Fe2P-type palladium silicide, uniaxial strain ε = +1.5% along [11-20]; WC; mean density of states in a window of roughly ±0.2 eV centred on E_F 0.209 states/eV per atom
NiCN2 (nickel carbodiimide) (P6_3/mmc); r2SCAN+rVV10 (remark: not the ground state; doubtful); mean density of states in a window of roughly ±0.2 eV centred on E_F 0.339 states/eV per atom
SiSe (silicon monoselenide) (F-43m); rev-vdW-DF2; mean density of states in a window of roughly ±0.2 eV centred on E_F 0.399 states/eV per atom; average Fermi velocity 5.559 10⁵ m/s; energy per atom referenced to the Cmc21 structure 675.2 meV per atom
MnIr3Al2 intermetallic (P-3m1), pressurized to 20 GPa; DFT (LDA); mean density of states in a window of roughly ±0.2 eV centred on E_F 0.325 states/eV per atom; spin polarization P close to the Fermi level 97.65 %; maximum spin magnetic moment on a single atom 3.104 μ_B; MAE (positive for easy axis) 0.122 meV per atom; K_u 1.585 MJ/m³; M_orb for the most magnetic atomic species 0.094 μ_B
Nb2Rh intermetallic (Fmmm); rVV10; mean density of states in a window of roughly ±0.2 eV centred on E_F 1.024 states/eV per atom; average Fermi velocity 4.217 10⁵ m/s
TiMnTe4 (titanium manganese telluride) (C2/m), pressurized to 4 GPa; MS1; mean density of states in a window of roughly ±0.2 eV centred on E_F 0.384 states/eV per atom; spin polarization P close to the Fermi level 50.25 %; maximum spin magnetic moment on a single atom 3.475 μ_B
Sr2Ti2Bi2OF2 (I4/mmm); DFT (PBEsol); mean density of states in a window of roughly ±0.2 eV centred on E_F 0.392 states/eV per atom
NpCuPO (P4/nmm); BLYP+U; mean density of states in a window of roughly ±0.2 eV centred on E_F 0.774 states/eV per atom; spin polarization P close to the Fermi level 76.35 %; maximum spin magnetic moment on a single atom 3.531 μ_B
TiW3C2N2 (P3m1); vdW-DF-cx+SOC; mean density of states in a window of roughly ±0.2 eV centred on E_F 0.396 states/eV per atom; maximum spin magnetic moment on a single atom 0.366 μ_B; maximum magnitude of the site-projected orbital moment 0.007 μ_B
InB3N3P (Amm2); vdW-DF3-opt2; mean density of states in a window of roughly ±0.2 eV centred on E_F 0.325 states/eV per atom
Pt2Ge3 (platinum germanide) (P-3m1); WC; mean density of states in a window of roughly ±0.2 eV centred on E_F 0.467 states/eV per atom
BaPd2Zn5 (Immm), on the lattice of BaPd2Al5; DFT (PBEsol); mean density of states in a window of roughly ±0.2 eV centred on E_F 0.460 states/eV per atom
V2PtNi3 intermetallic (P4/mmm), at the lattice parameters of V2FeNi3; DFT (r2SCAN); mean density of states in a window of roughly ±0.2 eV centred on E_F 1.008 states/eV per atom
Li8Hg intermetallic (I4/mmm); DFT (LDA) (remark: doubtful: the k-mesh, or the interpolation on it, may be too coarse); mean density of states in a window of roughly ±0.2 eV centred on E_F 0.413 states/eV per atom
Rh3AgCu2Al2 intermetallic (Pmmm), uniaxial strain ε = +0.8% along [010]; hybrid DFT (HSE06); mean density of states in a window of roughly ±0.2 eV centred on E_F 0.210 states/eV per atom; total energy per atom referenced to zero strain 0.653 meV per atom; uniaxial stress (+ tensile, − compressive) 1.795 GPa
PoSe3 (Im-3m), biaxial ε_∥ = +2.25%, (001) plane; PBEsol+SOC; mean density of states in a window of roughly ±0.2 eV centred on E_F 0.564 states/eV per atom; average Fermi velocity 10.37 10⁵ m/s
Zr2IrPt3Si4 (zirconium iridium platinum silicide) (P-4m2); SG4; mean density of states in a window of roughly ±0.2 eV centred on E_F 0.183 states/eV per atom
CrMnNi6 (P4/mmm); PBEsol+SOC; mean density of states in a window of roughly ±0.2 eV centred on E_F 1.073 states/eV per atom; maximum spin magnetic moment on a single atom 3.212 μ_B; maximum magnitude of the site-projected orbital moment 0.020 μ_B
CoB (P-6m2); DFT (r2SCAN); mean density of states in a window of roughly ±0.2 eV centred on E_F 0.400 states/eV per atom; average Fermi velocity 2.259 10⁵ m/s
NiAs-type aluminum arsenide, biaxial ε_∥ = +1%, (0001) plane; AM05; mean density of states in a window of roughly ±0.2 eV centred on E_F 0.187 states/eV per atom; average Fermi velocity 7.197 10⁵ m/s; total energy per atom referenced to zero strain 1.218 meV per atom; mean in-plane stress σ_∥ (positive = tensile) 1.356 GPa
Ti4InGaC2 (R-3m), on the lattice of Hf4InGaC2; DFT (PBEsol); mean density of states in a window of roughly ±0.2 eV centred on E_F 0.427 states/eV per atom
AuAg2Bi4 (C2/m); mBEEF; mean density of states in a window of roughly ±0.2 eV centred on E_F 0.391 states/eV per atom
NbAl6 (C2/m); r2SCAN+SOC; mean density of states in a window of roughly ±0.2 eV centred on E_F 0.457 states/eV per atom
Co3Pd (P-6m2); WC; mean density of states in a window of roughly ±0.2 eV centred on E_F 0.996 states/eV per atom; average Fermi velocity 2.988 10⁵ m/s; spin polarization P close to the Fermi level -66.80 %; maximum spin magnetic moment on a single atom 1.775 μ_B; MAE (positive for easy axis) 0.099 meV per atom; K_u 1.348 MJ/m³
FeGa2Al6 intermetallic (P-62m); WC; mean density of states in a window of roughly ±0.2 eV centred on E_F 0.295 states/eV per atom; spin polarization P close to the Fermi level 7.62 %; maximum spin magnetic moment on a single atom 0.460 μ_B
FeNi5Au2N2 (iron nickel gold nitride) (I4/mmm); DFT (PBEsol); mean density of states in a window of roughly ±0.2 eV centred on E_F 0.831 states/eV per atom; spin polarization P close to the Fermi level -31.47 %; maximum spin magnetic moment on a single atom 2.563 μ_B
Fe3N2 (iron nitride) (R-3c); DFT (r2SCAN); mean density of states in a window of roughly ±0.2 eV centred on E_F 1.196 states/eV per atom; G_VRH 50.93 GPa; Hill-averaged Young's modulus 145.1 GPa; elastic stiffness constant C11 362.5 GPa; elastic stiffness constant C12 280.9 GPa; elastic stiffness constant C13 307.1 GPa
Rh4AuSn3 (P4/mmm); DFT (r2SCAN); mean density of states in a window of roughly ±0.2 eV centred on E_F 0.393 states/eV per atom
La2Pd4GaAl3 intermetallic (P-4m2), uniaxial strain ε = -2.4% along [001]; DFT (PBEsol); mean density of states in a window of roughly ±0.2 eV centred on E_F 0.626 states/eV per atom; uniaxial stress (+ tensile, − compressive) -1.200 GPa
Ta4Pd3Au intermetallic (Pm), biaxial ε_∥ = +1%, (100) plane; DFT (LDA); mean density of states in a window of roughly ±0.2 eV centred on E_F 0.676 states/eV per atom
Ta8In intermetallic (I4/mmm); WC; mean density of states in a window of roughly ±0.2 eV centred on E_F 1.042 states/eV per atom
Ru4Cu3Al3 (Cm); DFT (PBEsol); mean density of states in a window of roughly ±0.2 eV centred on E_F 0.868 states/eV per atom